DFT results

Crystal  Space group  Case  Method  Remark  Result
Pd2FeCo  Imm2  -  PBEsol  -  density of states within about 0.2 eV of the Fermi energy 0.956 states/eV per atom; average electron speed at the Fermi level 2.571 10⁵ m/s; spin polarisation of the electronic states near the Fermi level -70.40 %; highest spin moment of any atom 2.936 Bohr magnetons; magnetocrystalline anisotropy K per atom (K > 0 for an easy axis) -0.128 meV atom⁻¹; E_MCA/V (easy axis positive) -1.567 MJ/m³
Hf2Ga3  Cmcm  -  MS-PBEl  -  density of states within about 0.2 eV of the Fermi energy 0.400 states/eV per atom
Ti6IrBi  Pm-3  6 GPa  r2SCAN+SOC  doubtful: the average over energy may be far from the value at the Fermi level itself, and can even change the other way  density of states within about 0.2 eV of the Fermi energy 0.971 states/eV per atom
Ba2CaN2  I4/mmm  -  WC  -  density of states within about 0.2 eV of the Fermi energy 0.856 states/eV per atom
KNdO2  R-3m  biaxially strained by +1% in the (10-10) plane  PBEsol+SOC  -  density of states within about 0.2 eV of the Fermi energy 1.165 states/eV per atom; highest spin moment of any atom 2.806 Bohr magnetons; largest single-atom μ_orb (magnitude) 1.948 Bohr magnetons
Cr2Ir  Cmcm  (001)-plane biaxial strain: +3%, cell clamped out of plane  r2SCAN  doubtful: the average over energy may be far from the value at the Fermi level itself, and can even change the other way  density of states within about 0.2 eV of the Fermi energy 1.056 states/eV per atom
HfTa2Zn3  P4/mmm  -  HSEsol  -  density of states within about 0.2 eV of the Fermi energy 0.373 states/eV per atom
Pd3Sn  Fm-3m  -  HSE06  -  density of states within about 0.2 eV of the Fermi energy 0.317 states/eV per atom; average electron speed at the Fermi level 11.07 10⁵ m/s
TiMo5Al2  P-4m2  -  vdW-DF2  -  density of states within about 0.2 eV of the Fermi energy 0.615 states/eV per atom
half-Heusler MgCuSb  -  -  PBEsol  -  density of states within about 0.2 eV of the Fermi energy 0.146 states/eV per atom
CoPt2Cu2  P-3m1  +2.4% uniaxial strain along [0001], other dimensions held  OFR2  -  density of states within about 0.2 eV of the Fermi energy 0.767 states/eV per atom; spin polarisation of the electronic states near the Fermi level -52.64 %; highest spin moment of any atom 1.934 Bohr magnetons
CuSnZn2O4  Imm2  8 GPa  TASK  -  density of states within about 0.2 eV of the Fermi energy 0.384 states/eV per atom
HfTi3Mo2Ge4  Amm2  on the lattice of HfZr3Mo2Ge4  PBEsol  -  density of states within about 0.2 eV of the Fermi energy 0.444 states/eV per atom
V2MoCrN4  P-6m2  -  PBEsol  -  density of states within about 0.2 eV of the Fermi energy 0.481 states/eV per atom; Voigt–Reuss–Hill shear modulus 252.2 GPa; Hill Young's modulus EH 614.5 GPa; elastic stiffness constant C11 646.8 GPa; elastic stiffness constant C12 176.4 GPa; elastic stiffness constant C13 201.7 GPa
PdAg  Fd-3m  -  BLYP  -  density of states within about 0.2 eV of the Fermi energy 0.545 states/eV per atom
Y3Co2In3  P-62m  -  HSE06  -  density of states within about 0.2 eV of the Fermi energy 0.473 states/eV per atom